α-alumina, nearest-neighbor $\mathrm{C_{O}}$–$\mathrm{Cu_{i}}$ pair, charge 0, spin 1/2, about C1 symmetry, nucleus: Al with 5 O at 1.87 to 2.04 Å and 1 C at 1.97 Å, 3.55 Å from the atom with the most spin by r2SCAN on HSE06 geometries -> ²⁷Al C$_Q$ -13.0 MHz, net unpaired spin inside the atomic Voronoi polyhedron 0.018 electrons
rutile germanium dioxide, $\mathrm{Cr_{Ge}}$ defect, most stable geometry for each charge state by r2SCAN meta-GGA (remark: not checked against measurements) -> relaxation volume at charge +1, Fermi level at the top of the valence band 0.0 Å3, defect relaxation volume in charge state +1 at E$_F$ = E$_{CBM}$ 8.3 Å3
non-crystalline In–Ga–Zn oxide with [In]:[Ga]:[Zn] = 1:2:1, O atom (bonded to 1 In, 1 Ga and 1 Zn at 1.81 to 2.25 Å), quenched structure 7, no defects by LAK on r2SCAN geometries (remark: such values missed their lab check; a learned potential made the glass) -> ¹⁷O quadrupole coupling C_Q (eQV_zz/h) 5.39 MHz
HfSiO4 on Si(001), O atom (bonded to 2 Hf at 1.92 to 1.93 Å with an angle of 135°; 1.2 Å from the defect's centre; 2.5 Å into the amorphous HfSiO4 from the interface) at an O vacancy (charge 0; 2.8 Å into the amorphous HfSiO4 from the interface) in a stack by HSE06 ΔSCF (remark: atoms' shifts narrowly missed their lab check; one small model of the interface; includes a wider rearrangement of the stack; atoms move off their sites) -> O 1s CLS vs. the same atom with the defect absent -0.83 eV
α-quartz SiO2(10-10) with 7.6 vicinal silanols per nm², ordered monolayer of the aminosilane C8H21NSi (O-H* + R-SiMe2(NMe2) → O-SiMe2R* + HNMe2, R = butyl), packing density 2.55 molecules/nm², 2 per supercell by r2SCAN+rVV10 on rev-vdW-DF2 geometries (remark: not checked against measurements) -> per-molecule reaction energy ΔE$_r$ (from the uncoated surface and gaseous reactant, ΔE$_r$ < 0 favorable) -1.00 eV
non-crystalline In–Ga–Zn oxide with [In]:[Ga]:[Zn] = 2:3:1, O atom (bonded to 2 In and 1 Ga; 3.29 Å from the defect) at an O vacancy holding two H (charge +2; as one H on metal and a hydroxyl; the missing O was bonded to 2 In and 1 Ga; nearest metals Ga at 1.8 Å, In at 2.1 Å, In at 2.5 Å, Ga at 2.9 Å and Zn at 3.1 Å) by r2SCAN meta-GGA (remark: not checked against measurements; a learned potential made the glass; without the cell's charged background, about 0.2 eV higher per unit of positive charge; with the core hole its sign may differ) -> initial-state chemical shift of the O 1s binding energy from its mean in the defect-free film -0.13 eV, initial-state oxygen 1s core-electron binding energy minus that of the same atom without the defect 0.06 eV
Ti(N(CH3)2)2Cl2 adsorbed on Si-terminated C54-TiSi2(111) precovered with 13.9 H per nm², supercell area of 1.36 nm² by rev-vdW-DF2 (remark: this method missed its lab check on clean surfaces; the surface itself rearranges; may include a further rebuilding of the surface) -> adsorption energy E$_{ads}$ (negative = bound) -0.67 eV
wurtzite GaN in P63mc, As on N's site next to Zn on Ga's site, charge 0, spin 1/2, about Cs symmetry, nucleus: Zn with 3 N at 1.96 Å and 1 As at 2.37 Å, part of the defect, 2.37 Å from the atom with the most spin by PBEsol on HSE06 geometries -> ⁶⁷Zn quadrupolar coupling constant C$_Q$ 49.3 MHz, net unpaired spin inside the atomic Voronoi polyhedron 0.101 electrons
the gas-phase ion-pair formation e⁻ + ReOF5 → ReF5⁺ + O⁻ + e⁻ by CCSD(T)//ωB97X-D3(BJ) (remark: not checked against measurements; some of this molecule's thresholds have a large triples correction) -> E$_{th}$ (thermochemical, 0 K) 14.07 eV
cleavage of the Si–N bond by aqueous OH⁻ in the Si(OH)$_3$-N(CH$_3$)SiH$_3$ cluster model of SiCN, with 3 extra explicit water molecules and 1 M etchant, via an associative route by r2SCAN-D4/SMD//B3LYP-D4 (remark: this method missed its lab check; the change with temperature is unreliable; ωB97M-V's Si-N barriers are far below those from measured etch rates) -> per-bond log10 TST rate (rate in s⁻¹) for 1 M etchant at T = 80 °C 3.4
4H-silicon carbide, nearest-neighbor $\mathrm{N_{C}}$–$\mathrm{H_{i}}$ pair, most stable geometry for each charge state by r2SCAN meta-GGA (remark: the pair may not be bound; not checked against measurements) -> P$_{min}$ (q = +2, E$_F$ at VBM), lowest principal value of the elastic dipole tensor P$_{ij}$ (P > 0 for expansion) -5.4 eV, P$_2$ (principal elastic dipole components ordered P$_1$ ≤ P$_2$ ≤ P$_3$, positive = expansive), q = +2, E$_F$ = E$_{VBM}$ 0.0 eV, largest principal value of the elastic dipole tensor in charge state +2 with the Fermi level at the VBM (positive for lattice expansion) 6.4 eV
W(110) with no preadsorbed species, band of the C-O stretch of CO bonded to Mo (the highest in wavenumber of 3 such; one mode per cell) at the reacting site after the step Mo(CO)6 → Mo(CO)5* + CO*, 1.1 nm² surface cell by r2SCAN+rVV10 (remark: the product may have lower forms) -> mean length of the bonds involved in the stretch 1.142 Å, k$_∥$ (Cartesian, interatomic, along the bond) 105.4 eV/Å²
2H-aluminum nitride, $\mathrm{Tc_{Al}}$ defect, charge +2, spin 1, about C3v symmetry, nucleus: N with 4 Al at 1.87 to 1.90 Å, 3.7 Å from the atom with the most spin, mean of 6 alike by r2SCAN on HSE06 geometries -> ¹⁴N quadrupole coupling constant e²qQ/h 0.05 MHz, net unpaired spin inside the atomic Voronoi polyhedron 0.004 electrons
non-crystalline In–Ga–Zn oxide with [In]:[Ga]:[Zn] = 3:1:1, Zn atom (bonded to 4 O; 3.51 Å from the defect) at an O vacancy with one H 3.4 Å away (charge -1; as H on metal; the missing O was bonded to 2 In, 1 Ga and 1 Zn; the metals nearest to the vacant site are In at 1.9 Å, In at 1.9 Å, In at 2.5 Å, Zn at 2.5 Å and Ga at 3.3 Å) by r2SCAN meta-GGA (remark: not checked against measurements; a learned potential made the glass; metals trap two of the electrons, and in HSE06 such forms are almost never as stable as charge +1; without the cell's charged background, about 0.2 eV higher per unit of positive charge; with the core hole its sign may differ) -> initial-state chemical shift of the Zn 1s binding energy from its mean in the defect-free film 0.06 eV, initial-state zinc 1s core-electron binding energy minus that of the same atom without the defect 0.13 eV
β-gallium oxide in C2/m, No. 12, $\mathrm{Rh_{Ga}}$ defect, charge +1, spin 1/2, on the Ga site with 6 O at a mean 2.00 Å, about Cs symmetry, nucleus: O with 2 Ga at 1.86 to 1.98 Å and 1 Rh at 1.97 Å, 1.97 Å from the atom with the most spin, mean of 2 alike by r2SCAN on HSE06 geometries (remark: in a test radical the isotropic part was over 25% off the all-electron value) -> ¹⁷O isotropic hyperfine coupling constant -9.02 MHz, anisotropic part b of the ¹⁷O hyperfine interaction (A∥ = a$_{iso}$ + 2b) -9.55 MHz
an SnS-type monolayer of SnSiSSe (Si and S above, Sn and Se below), second-lowest form kept from a search in a 2×2 cell, on the polar form's lattice, space group P1 by r2SCAN+rVV10 (remark: not checked against measurements; the gap closes away from the polar form, so it's sensitive to the k-mesh; only roughly relaxed, and may have returned to the polar or another known form) -> energy difference ΔE relative to the polar phase -89.00 meV per 4-atom cell
bond-breaking step Rh(CH$_2$CHCH$_2$)(CO)$_2$* → Rh(CH$_2$CHCH)(CO)$_2$* + hydrogen adatom on rhodium (211) with a preadsorbed NH density of 7.5 nm⁻², supercell area of 1.07 nm² by optB88-vdW//rev-vdW-DF2 (remark: the same calculation in rev-vdW-DF2 missed its lab check on clean surfaces' barriers; the layer rearranges into a higher form than its reference, and a lower one may exist) -> forward barrier E$_a$,fwd, referenced to the adsorbed reactant 1.18 eV, transition-state level on the energy profile, with the gas-phase reactant as zero -0.98 eV
gas-phase reaction Si(CH$_3$)$_2$(OH)$_2$ + H$_2$O → Si(CH$_3$)(OH)$_3$ + CH$_4$ by ωB97X-D3(BJ) -> ΔS$_{rxn}$ at 298 K and 1 bar -0.8 J/(mol K), ΔZPVE from reactants to products 1.8 kJ/mol
molybdenum mononitride in Pnma, No. 62, solute Ir atoms, rich limits from the elemental reference phases or the onset of spontaneous vacancy formation, neglecting secondary compound phases by optB86b-vdW on r2SCAN geometries (remark: not checked against measurements; the perfect host can distort, which makes this less sure; this route is in doubt) -> activation energy for interstitial diffusion at equilibrium under Mo-rich conditions, referenced to the most stable site 7.01 eV, activation energy for interstitial diffusion at equilibrium under N-rich conditions, referenced to the most stable site 8.09 eV
S-adsorbed Cu(100) (θ = 15.8 S/nm², initially adsorbate-free surface), reaction 1/2 S2(g) → S(surface), 1.01 nm² supercell by rev-vdW-DF2//r2SCAN+rVV10 (remark: r2SCAN+rVV10 missed its lab check; a rebuilt layer, which a real surface needn't reach) -> avg. reaction energy, zero to current coverage -1.53 eV, mean energy change of the reaction on going from 11.8 nm⁻² to this coverage -1.12 eV
aqueous cleavage of the Si-O bond of Si((CH2)3NH2)(OH)2-OSiH3 (a cluster model of a low-k film or a silane's monolayer) by acid hydrolysis with H3O⁺, with 3 extra explicit water molecules and 1 M etchant, via an associative route by ωB97M-V/SMD//B3LYP-D4 (remark: this method missed its lab check) -> free energy of activation ΔG$_{act}$ (25 °C, max. rise from reactants or any prior minimum) 89.1 kJ/mol, per-bond log10 TST rate (rate in s⁻¹) for 1 M etchant at T = 25 °C -2.8, log_10 of the per-bond second-order Eyring rate constant (M⁻¹ s⁻¹) at 25 °C in the dilute limit 2.7
monoclinic zirconia, nearest-neighbor $\mathrm{Cl_{O}}$–$\mathrm{La_{Zr}}$ pair, charge +1, spin 1/2, on the O site with 3 Zr at a mean 2.09 Å, about C1 symmetry, nucleus: Cl with 2 O at 2.35 to 2.68 Å, 3 Zr at 2.49 to 2.97 Å and 1 La at 2.84 Å, part of the defect, 2.35 Å from the atom with the most spin by HSE06 hybrid DFT (remark: this charge is never the stable one) -> net unpaired spin inside the atomic Voronoi polyhedron 0.147 electrons, atomic s spin population ρ$_s$ (PAW sphere) 0.010 electrons, atomic p spin population ρ$_p$ (PAW sphere) 0.113 electrons, d-orbital spin population in the atom's PAW sphere 0.005 electrons
Co(0001) with no preadsorbed species, band of the C-C stretch of CH bonded to two C (the 2nd highest in wavenumber of 4 such; one mode per cell) at the reacting site after the step aniline → NHPh* + H* (aniline dissociates at a bond to H), 0.8 nm² surface cell by rev-vdW-DF2 (remark: the product may have lower forms) -> mean length of the bonds involved in the stretch 1.440 Å
conversion of adsorbed Ti(CH$_3$)Cl$_3$ and adsorbed SiI$_3$ into adsorbed Ti(CH$_3$)Cl$_2$ and adsorbed SiClI$_3$ on Si/Ti-terminated Ti$_5$Si$_3$(0001) by r2SCAN+rVV10//rev-vdW-DF2 (remark: the same calculation in rev-vdW-DF2 missed its lab check; run without spin, with rev-vdW-DF2's change with spin added; the program warned about an electronic state; only an estimate, as no saddle converged) -> activation energy relative to the separately adsorbed reactants 1.89 eV